{"formula": "tetragonal GaBAs2", "sg": "P-4m2, no. 115", "case": "+2% biaxial strain parallel to (001), zero out-of-plane strain", "xc": "PET-MAD-S 1.6 (machine-learned potential)", "energy relative to the unstrained structure [meV/atom]": 9.406, "average in-plane stress (tensile positive) [GPa]": 4.009}
{"formula": "hexagonal diamond Si", "sg": "P63/mmc, no. 194", "case": "(10-10) in-plane biaxial strain of +1.5%", "xc": "GFN1-xTB (tight binding)", "energy relative to the unstrained structure [meV/atom]": 5.156, "average in-plane stress (tensile positive) [GPa]": 2.430}
{"formula": "3C-SiC", "sg": "F-43m, no. 216", "case": "uniaxial strain ∥ [110]: +2%, transverse dimensions constant", "xc": "PET-OMat-S (machine-learned potential)", "energy relative to the unstrained structure [meV/atom]": 5.896, "stress along the uniaxial loading direction (positive for tension) [GPa]": 8.974}
{"formula": "MgO", "case": "sheared by +1.5% between the [110] and [001] axes", "xc": "PBE", "energy relative to the unstrained structure [meV/atom]": 0.971, "tangential stress [GPa]": 2.152}
{"formula": "hexagonal close-packed Re", "case": "+3% biaxial strain parallel to (10-10), zero out-of-plane strain", "xc": "EAM (force field)", "energy relative to the unstrained structure [meV/atom]": 68.83, "average in-plane stress (tensile positive) [GPa]": 23.58}
{"formula": "GeSiC2", "sg": "P-4m2", "case": "+2% biaxial strain in the (100) plane, other dimensions held", "xc": "GFN1-xTB (tight binding)", "energy relative to the unstrained structure [meV/atom]": 13.00, "average in-plane stress (tensile positive) [GPa]": 8.470}
{"formula": "hexagonal ReB2", "case": "+1% [0001] uniaxial strain", "xc": "PET-OMAD-S (machine-learned potential)", "energy relative to the unstrained structure [meV/atom]": 2.321, "stress along the uniaxial loading direction (positive for tension) [GPa]": 8.127}
{"formula": "B2NAs", "sg": "P-4m2", "case": "+3% uniaxial strain along [110]", "xc": "GFN1-xTB (tight binding)", "energy relative to the unstrained structure [meV/atom]": 8.793, "stress along the uniaxial loading direction (positive for tension) [GPa]": 9.905}
{"formula": "zinc-blende InP", "sg": "F-43m", "case": "-0.75% biaxial strain in the (111) plane", "xc": "Vashishta (force field)", "energy relative to the unstrained structure [meV/atom]": 1.190, "average in-plane stress (tensile positive) [GPa]": -1.016}
{"formula": "α-Zr", "case": "(0001) in-plane biaxial strain of +2%", "xc": "EAM (force field)", "energy relative to the unstrained structure [meV/atom]": 9.047, "average in-plane stress (tensile positive) [GPa]": 3.131}
{"formula": "trigonal ordered Ga0.5Al0.5As", "sg": "P3m1, no. 156", "case": "+1.2% [0001] uniaxial strain", "xc": "GFN1-xTB (tight binding)", "energy relative to the unstrained structure [meV/atom]": 1.112, "stress along the uniaxial loading direction (positive for tension) [GPa]": 1.291}
{"formula": "trigonal BeCdSSe", "sg": "P3m1, no. 156", "case": "(0001) in-plane biaxial strain of -2.4%", "xc": "PBEsol+D3(BJ)", "energy relative to the unstrained structure [meV/atom]": 8.810, "average in-plane stress (tensile positive) [GPa]": -2.944}
{"formula": "GaAlP2", "sg": "P-4m2", "case": "+1% biaxial strain in the (001) plane", "xc": "SevenNet-0 (machine-learned potential)", "energy relative to the unstrained structure [meV/atom]": 1.249, "average in-plane stress (tensile positive) [GPa]": 0.958}
{"formula": "brucite MgH2O2", "sg": "P-3m1", "case": "-0.5% uniaxial strain along [11-20]", "xc": "PET-OMat-S+D3(BJ) (machine-learned potential)", "energy relative to the unstrained structure [meV/atom]": 0.109, "stress along the uniaxial loading direction (positive for tension) [GPa]": -0.832}
{"formula": "GaBPSb", "sg": "P3m1", "case": "-1.5% uniaxial strain along [0001]", "xc": "AM05", "energy relative to the unstrained structure [meV/atom]": 3.046, "stress along the uniaxial loading direction (positive for tension) [GPa]": -3.483}
{"formula": "BeZnSeTe", "sg": "P3m1", "case": "-0.75% biaxial strain in the (0001) plane", "xc": "PBEsol", "energy relative to the unstrained structure [meV/atom]": 1.183, "average in-plane stress (tensile positive) [GPa]": -1.065}
{"formula": "tetragonal PbTiO3", "case": "(001) in-plane biaxial strain of +2.4%", "xc": "SevenNet-0 (machine-learned potential)", "remark": "doubtful: it relaxed to a cell whose proportions differ from the given one's by over 8%", "energy relative to the unstrained structure [meV/atom]": 6.320, "average in-plane stress (tensile positive) [GPa]": 2.816}
{"formula": "CdCl2-type CdBr2", "case": "+3% [11-20] uniaxial strain", "xc": "r²SCAN+D3(BJ)", "energy relative to the unstrained structure [meV/atom]": 2.921, "stress along the uniaxial loading direction (positive for tension) [GPa]": 1.146}
{"formula": "trigonal CaGaSiH", "sg": "P3m1, no. 156", "case": "(0001) in-plane biaxial strain of +1.5%", "xc": "r2SCAN", "energy relative to the unstrained structure [meV/atom]": 4.520, "average in-plane stress (tensile positive) [GPa]": 2.754}
{"formula": "hexagonal ZnTe", "sg": "P63mc, no. 186", "case": "uniaxial strain ∥ [0001]: +2.4%, transverse dimensions constant", "xc": "PET-OMAD-S+D3(BJ) (machine-learned potential)", "energy relative to the unstrained structure [meV/atom]": 4.862, "stress along the uniaxial loading direction (positive for tension) [GPa]": 2.343}
{"formula": "fluorite-type AuIn2", "case": "+3% biaxial strain parallel to (111), zero out-of-plane strain", "xc": "RPBE", "remark": "doubtful", "energy relative to the unstrained structure [meV/atom]": 14.05}
{"formula": "tetragonal Li2CaGeO4", "sg": "I-42m, no. 121", "case": "+4.5% biaxial strain parallel to (001), zero out-of-plane strain", "xc": "r2SCAN", "energy relative to the unstrained structure [meV/atom]": 29.07, "average in-plane stress (tensile positive) [GPa]": 9.527}
{"formula": "beta-cristobalite SiO2", "sg": "I-42d, no. 122", "case": "(001) in-plane biaxial strain of +1%", "xc": "non-SCC DFTB (tight binding)", "energy relative to the unstrained structure [meV/atom]": 0.346, "average in-plane stress (tensile positive) [GPa]": 0.396}
{"formula": "epsilon-HfH2", "case": "(001) in-plane biaxial strain of -1.6%", "xc": "PET-MAD-S 1.6 (machine-learned potential)", "remark": "doubtful: it relaxed to a cell whose proportions differ from the given one's by over 8%", "energy relative to the unstrained structure [meV/atom]": 0.528, "average in-plane stress (tensile positive) [GPa]": -0.154}
{"formula": "4H-Ag", "sg": "P63/mmc, no. 194", "case": "(0001) in-plane biaxial strain of -3%", "xc": "PET-OMat-S (machine-learned potential)", "energy relative to the unstrained structure [meV/atom]": 17.01, "average in-plane stress (tensile positive) [GPa]": -5.545}
{"formula": "Al2NP", "sg": "R3m", "case": "-2.4% biaxial strain in the (0001) plane, other dimensions held", "xc": "PBE+D3(BJ)", "energy relative to the unstrained structure [meV/atom]": 14.24, "average in-plane stress (tensile positive) [GPa]": -6.694}
{"formula": "CdTe", "case": "+1.6% [110] uniaxial strain", "xc": "PBEsol+D3", "energy relative to the unstrained structure [meV/atom]": 0.876, "stress along the uniaxial loading direction (positive for tension) [GPa]": 0.515}
{"formula": "NiAs-type PtSn", "sg": "P63/mmc", "case": "-1.2% biaxial strain in the (0001) plane", "xc": "CHGNet 0.3.0 (machine-learned potential)", "remark": "doubtful: it relaxed to a cell whose proportions differ from the given one's by over 8%", "energy relative to the unstrained structure [meV/atom]": 1.729, "average in-plane stress (tensile positive) [GPa]": -1.071}
{"formula": "trigonal GaAl2P2As", "sg": "P3m1, no. 156", "case": "(0001) in-plane biaxial strain of +3%", "xc": "GFN1-xTB (tight binding)", "energy relative to the unstrained structure [meV/atom]": 15.98, "average in-plane stress (tensile positive) [GPa]": 3.799}
{"formula": "trigonal InAl2N3", "sg": "P3m1, no. 156", "case": "(0001) in-plane biaxial strain of +3%", "xc": "PET-MAD-S 1.6 (machine-learned potential)", "energy relative to the unstrained structure [meV/atom]": 25.47, "average in-plane stress (tensile positive) [GPa]": 10.78}
{"formula": "tetragonal CdAs2", "sg": "I4122, no. 98", "case": "(001) in-plane biaxial strain of -0.8%", "xc": "PBE+D3", "energy relative to the unstrained structure [meV/atom]": 0.529, "average in-plane stress (tensile positive) [GPa]": -0.422}
{"formula": "GaAlN2", "sg": "P4/mmm", "case": "-1.5% uniaxial strain along [110]", "xc": "PET-OMat-S (machine-learned potential)", "energy relative to the unstrained structure [meV/atom]": 1.643, "stress along the uniaxial loading direction (positive for tension) [GPa]": -3.944}